Calculated properties

Formula; Symmetry; Case; Method; Remark; Result
gaseous Ru(tmeda)(acac)2; -; from the crystal with space group P-1, 2 formula units per primitive cell; r²SCAN on an unrelaxed geometry taken from a crystal; -; energy of the S = 1 state relative to the S = 0 state 176 kJ/mol
reaction 6 Al(C2H5)3(g) + 1/2 [ScI3]2(g) → Al3Sc(s) + 3 Al(C2H5)2I(g) + 12 C2H4(g) + 6 H2(g); -; -; optB88-vdW//rev-vdW-DF2; this method missed its lab check, putting depositions too far uphill; "electronic reaction energy 10.68 eV; reaction free energy with each gas at 1 bar (200 °C) 0.11 eV; reaction free energy with each gas at 1 bar (300 °C) -1.74 eV; reaction free energy with each gas at 1 bar (400 °C) -3.57 eV"
monoclinic HfO2; P21/c; Si on Hf's site next to interstitial H, in its lowest form at each charge; HSE06; not checked against measurements; "relaxation volume (charge -1, Fermi level at the valence band top) 8.6 Å³; relaxation volume (charge -1, Fermi level at the conduction band bottom) 8.5 Å³; slope of the formation energy with tensile biaxial strain in the (001) plane (charge -1, Fermi level at the valence band top) -113 meV/%; slope of the formation energy with tensile strain under uniaxial stress along [100] (charge -1, Fermi level at the valence band top) -105 meV/%"
amorphous In-Ga-Zn oxide (In:Ga:Zn = 1:3:2); -; "Ga atom (neighbours O at 1.82, 1.84 and 1.86 Å; nearest metal Ga at 3.04 Å; 1.7 Å from the defect) at an O vacancy (charge +1; the missing O was bonded to 3 Ga; nearest metals Ga at 1.7 Å, Ga at 1.8 Å, Ga at 1.9 Å, Zn at 3.5 Å and Zn at 3.5 Å)"; r²SCAN; "not checked against measurements; a learned potential made the glass; this method's Ga and In couplings were 30 to 70% too small in two measured radicals; the isotropic part lacks core polarization; this form is never the stable one in HSE06"; "isotropic ⁶⁹Ga hyperfine coupling 579 MHz; principal ⁶⁹Ga hyperfine value (smallest in size) 542 MHz; principal ⁶⁹Ga hyperfine value (middle in size) 546 MHz; principal ⁶⁹Ga hyperfine value (largest in size) 649 MHz"
Tl on Pd's site in amorphous Pd78Cu6Si16; -; mean over sites; r²SCAN; "not checked against measurements; a learned potential made the glass; only 2 sites gave a value; sites were chosen for an easy hop of the host's atom"; barrier to hop into a neighbouring Pd vacancy 0.27 eV
CH3C(CH2)NH2 adsorbed on Co(0001); -; -; rev-vdW-DF2; -; "zero-point energy change on adsorption 0.01 eV; net Bader charge on the adsorbate -0.30 e; work function change on adsorption (one adsorbate per 0.85 nm²) -1.36 eV; highest harmonic wavenumber of the adsorbate 3397 cm-1"
bare Ru(0001) slab; -; "(ethylcyclopentadienyl)(pyrrolyl)ruthenium adsorbed on a full inhibitor layer of (dimethylamino)trimethylsilane (bound by SiMe3(NMe2) → SiC5H14N* + ½ H2; 1.9 per nm²), less one molecule per cell,, in-plane cell area 1.57 nm²"; transition-state theory on r²SCAN+rVV10; "not checked against measurements; with estimated vibrations"; "Arrhenius activation energy of molecular desorption (250 °C) 2.28 eV; log10 of the prefactor of molecular desorption in s⁻¹ (250 °C) 18.1; log10 of the rate constant of molecular desorption in s⁻¹ (150 °C) -9.1; log10 of the rate constant of molecular desorption in s⁻¹ (250 °C) -3.9; log10 of the rate constant of molecular desorption in s⁻¹ (350 °C) -0.3"
native oxide of Co metal (wurtzite CoO(0001) model, 5.7 bridging OH groups per nm²); -; "HfCl4 adsorbed on a full inhibitor layer of acetic acid (bound by AcOH + OH* → C2H3O2* + H2O; 5.7 per nm²), less one molecule per cell,, lateral cell area 1.40 nm², under 10 Pa of gas"; transition-state theory on rev-vdW-DF2//r²SCAN+rVV10; "not checked against measurements; this method nearly closes the oxide's gap; with estimated vibrations"; log10 of the equilibrium fractional coverage by the intact molecule, ignoring reactions (250 °C) 0.0
gaseous 2,2,6,6-tetramethyl-3,5-heptanedione (enol) (Hthd); -; "C atom (bonded to 3 H and C; C-C 1.53 Å), isolated, in vacuum"; r²SCAN on r²SCAN+rVV10 geometries; -; "Bader charge of C (ground state) -0.01 e; Bader charge of C (with the core hole, counting its charge) -1.10 e"
reaction GeH3(SiH3)(g) + e⁻ → GeH3⁺(g) + SiH3(g) + 2e⁻; -; -; CCSD(T)//ωB97X-D3(BJ); not checked against measurements; thermochemical threshold energy at 0 K 11.08 eV
P-covered Rh(211) surface (atomic P adlayer); -; slab cell with a surface area of 1.07 nm²; r²SCAN+rVV10//rev-vdW-DF2; "the surface itself rearranges; at best metastable in rev-vdW-DF2; may be far too high, as forms that rebuild the surface were set aside; the slab's lower magnetic state isn't used"; mean formation energy per adsorbate (20.6 per nm², against PH3(g) and H2(g)) -0.91 eV
the reaction NO* → N* + O* on Ni-terminated δ-Ni2Si(100) (axes b < a < c); -; -; rev-vdW-DF2; -; "N-O distance in the transition state (breaking bond) 1.53 Å; magnitude of the transition state's imaginary frequency (rigid slab) 98 cm-1; net Bader charge on the adsorbate in the transition state -1.41 e; zero-point correction to the forward barrier -0.07 eV"
the reaction TiNBr* + H* → TiN* + HBr* on N/Ti-terminated TiN(100); -; -; harmonic transition-state theory on rev-vdW-DF2; "this method missed its lab check on barriers; freeing the products takes more than this barrier; only an estimate, as no saddle converged; a reactant or product has no intact minimum"; "log10 of the forward rate constant in s⁻¹ (200 °C, per site at unit coverages) -8.8; log10 of the forward rate constant in s⁻¹ (300 °C, per site at unit coverages) -5.0; log10 of the forward rate constant in s⁻¹ (400 °C, per site at unit coverages) -2.4"
MoOCl3 bound to the silicon-terminated (10-11) face of hexagonal-phase MoSi2; -; -; detailed balance with unit sticking on optB88-vdW//rev-vdW-DF2; "the same calculation in rev-vdW-DF2 missed its lab check on binding energies; some starts fell apart, so it may be short-lived"; "log10 of the desorption rate constant in s⁻¹ (200 °C) -13.5; log10 of the desorption rate constant in s⁻¹ (300 °C) -7.8; log10 of the desorption rate constant in s⁻¹ (400 °C) -3.9"
bare β-Si3N4(10-10); -; "surface Si atom (bonded to 4 N; 0.6 Å below the surface's top heavy atom; one of 3 alike)"; r²SCAN on r²SCAN+rVV10 geometries; -; "Bader charge of Si (ground state) 2.99 e; Bader charge of Si (with the core hole, counting its charge) 2.78 e"
sinoite (Si2N2O); -; nearest-neighbor V(O)–C(N) pair, in the q = +1 charge state; r²SCAN; such values missed their lab check; "initial-state N 1s binding-energy shift from the perfect crystal (one atom 2.5 Å from the defect's centre, the lower in value of 2 sorts there) 0.93 eV; initial-state N 1s binding-energy shift from the perfect crystal (one atom 2.5 Å from the defect's centre, the higher in value of 2 sorts there) 0.99 eV; initial-state N 1s binding-energy shift from the perfect crystal (one atom 3.0 Å from the defect's centre) 0.32 eV; initial-state N 1s binding-energy shift from the perfect crystal (one atom 3.2 Å from the defect's centre) 0.28 eV; initial-state N 1s binding-energy shift from the perfect crystal (one atom 3.3 Å from the defect's centre) 0.21 eV; initial-state N 1s binding-energy shift from the perfect crystal (one atom 3.5 Å from the defect's centre) 0.18 eV"
gas-phase dissociation SiH2(iPr)⁻ → SiH2⁻ + iPr; -; -; ωB97M-V//ωB97X-D3(BJ); not checked against measurements; dissociation energy at 0 K 2.66 eV
gaseous RuO3; -; name: ruthenium trioxide; ωB97M-V//ωB97X-D3(BJ); -; "O 2p share of the extra electron's orbital in the relaxed anion 52 %; Ru 4d share of the extra electron's orbital in the relaxed anion 46 %; root-mean-square radius of the extra electron's orbital in the relaxed anion 1.4 Å"
an extra N atom in amorphous WN; -; mean over cells, without zero-point energy; PBEsol on rescaled r²SCAN geometries; "not checked against measurements; a cell of the glass isn't fully settled; a saddle's energy may be too low, if the glass itself settled; one hop may have a higher saddle; leaves out a cell with no converged saddle; exchange with the host's own atoms wasn't searched, and may be easier; for H in metallic glasses such barriers are mostly above the measured ones; a learned potential made the glass"; "activation energy of permeation (per atom, from N2 gas) 1.70 eV; activation energy of diffusion 2.37 eV"
gas-phase dissociative electron attachment e⁻ + InMeF(dmp) → InMeF + dmp⁻; -; dmp: 3-dimethylaminopropyl; ωB97M-V//ωB97X-D3(BJ); not checked against measurements; thermochemical threshold energy at 0 K 3.35 eV
rutile GeO2; P42/mnm; diffusion of interstitial N, path: the lowest for long-range travel, charge -1; HSE06; not checked against measurements; "lowest principal value of the saddle's elastic dipole less the ground state's orientation average (positive if it expands the crystal) -8.8 eV; middle principal value of the saddle's elastic dipole less the ground state's orientation average (positive if it expands the crystal) -7.0 eV; highest principal value of the saddle's elastic dipole less the ground state's orientation average (positive if it expands the crystal) 10.6 eV"
gas-phase reaction Rh(hfac)(C2H4)2 + H2 → RhH(C2H4)2 + Hhfac; -; hfac: hexafluoroacetylacetonato; r²SCAN-D4//PBE0-D3(BJ); not checked against measurements; reaction enthalpy at 298 K 158.0 kJ/mol
interstitial N at the coincidence interface of B20 CoSi(001) with Ti(0001); -; one solute atom per 1.15 nm², with Ti strained 3.4% and -0.5% to fit a 6:15 surface-cell match at 0° rotation; r²SCAN; "this method missed its lab check; an idealized interface, with no sites tried inside the Ti; the partner has distorted; the host has moments that may be an artifact; the interface was relaxed in a higher electronic state; the conductor would break within itself first"; "Rice-Wang change in the work of separation per solute atom (negative if embrittling) (solute on the Ti fracture surface) -0.67 eV; change in the work of separation per area (solute on the Ti fracture surface) -0.09 J/m²"
3C-SiC; -; W(C), q = +4, off-site relaxation to a geometry resembling W_i + neighboring vacancy, w/o free-carrier scattering; PBEsol (partly with r²SCAN force constants) + T-matrix and Boltzmann transport; "the same calculation in r2SCAN missed its lab check on dopants that give free carriers; the defect's scattering is probably a little low; may not be converged in the phonon mesh"; "threshold defect concentration (lowering the lattice thermal conductivity at 300 K by 10%) 8.3e+17 cm⁻³; threshold defect concentration (lowering the lattice thermal conductivity at 300 K by 50%) 1.3e+19 cm⁻³"
molecularly adsorbed 1,3-cyclopentadiene on Ir(111); -; -; r²SCAN+rVV10//rev-vdW-DF2; the same calculation in rev-vdW-DF2 missed its lab check; "adsorption energy (negative if bound) -2.87 eV; formation energy (against CH4(g) and H2(g)) 3.89 eV"
a-In–Ga–Zn–O with cation ratio In:Ga:Zn = 5:1:6; -; "O atom (bonded to 3 Zn; 2.81 Å from the defect) at an O vacancy holding one H (charge -1; as H on metal; the missing O was bonded to 2 In and 2 Zn; nearest metals Zn at 2.0 Å, Zn at 2.1 Å, In at 2.1 Å, In at 2.3 Å and In at 3.7 Å)"; r²SCAN; "not checked against measurements; a learned potential made the glass; metals trap two of the electrons, and in HSE06 such forms are almost never as stable as charge +1; includes a lasting rearrangement of the glass; without the cell's charged background, about 0.2 eV higher per unit of positive charge; with the core hole its sign may differ"; "initial-state O 1s binding-energy shift (relative to its element's mean in the defect-free film) -0.38 eV; initial-state O 1s binding-energy shift (relative to the same atom without the defect) 0.34 eV"
single gas-phase pair of neutral Sb and Hf atoms; -; lowest-energy electronic solution found, vs. two non-interacting atoms; scalar-relativistic ωB97M-V; not checked against measurements; "interaction energy (0.4 Å apart) 8101.0 eV; interaction energy (0.45 Å apart) 5572.7 eV; interaction energy (0.5 Å apart) 3950.9 eV; interaction energy (0.6 Å apart) 2143.4 eV; interaction energy (0.7 Å apart) 1226.4 eV; interaction energy (0.8 Å apart) 722.4 eV"
wurtzite AlN alloyed with Mg and Zr at 25% and 25% of the cation sites, respectively; -; stress-free, one Al24Mg12Zr12N48 SQS, homogeneous ferroelectric reversal along the path through the layered-hexagonal nonpolar reference; PBEsol; "the same calculation in r2SCAN+rVV10 missed its lab check; real films switch at far lower fields"; "intrinsic coercive field from the path's steepest slope (forward) 4.9 MV/cm; intrinsic coercive field from the path's steepest slope (backward) 5.5 MV/cm"
Se vacancy in free-standing puckered monolayer SnSe; -; -; dielectric-dependent range-separated hybrid r²SCAN; "an unsure charge correction; such values missed their lab check"; "transition level above valence band (+2/+1) 0.56 eV; transition level below conduction band (+2/+1) 1.63 eV; transition level relative to the vacuum level (+2/+1) -4.52 eV; transition level above valence band (0/-2) 1.38 eV; transition level below conduction band (0/-2) 0.81 eV; transition level relative to the vacuum level (0/-2) -3.70 eV"
Y-doped layered hexagonal AlN (16.7% of cation sites, layers held flat); -; epitaxial constraint: wurtzite-phase (0001), biaxial strain -1%, single quasirandom configuration, Al40Y8N48; r²SCAN; not checked against measurements; energy relative to the wurtzite film 466.7 meV per formula unit
a-In–Ga–Zn–O with cation ratio In:Ga:Zn = 1:1:4; -; "O atom (bonded to 1 Ga and 3 Zn; 3.96 Å from the defect) at an O vacancy holding one H (charge -1; as H on metal; the missing O was bonded to 1 In, 1 Ga and 2 Zn; nearest metals Zn at 1.6 Å, In at 1.6 Å, Zn at 2.1 Å, Zn at 2.4 Å and Ga at 2.9 Å)"; LAK on r²SCAN geometries; "such values missed their lab check; a learned potential made the glass; it may ionize in a larger cell; metals trap two of the electrons, and in HSE06 such forms are almost never as stable as charge +1"; quadrupole coupling C_Q of ¹⁷O -2.94 MHz
a 3-layer stack of WSi2N4 in AbBcBbA CaAbAaC AbBcBbA stacking; -; sites lettered from the bottom, anions in capitals; rev-vdW-DF2 with spin-orbit coupling; not checked against measurements; "valence band maximum relative to the vacuum above (at Γ) -5.200 eV; share of the valence band maximum on layer 1 from the bottom 6 %; share of the valence band maximum on layer 2 from the bottom 88 %; share of the valence band maximum on layer 3 from the bottom 6 %; conduction band minimum relative to the vacuum above (at K) -3.319 eV; share of the conduction band minimum on layer 1 from the bottom 50 %"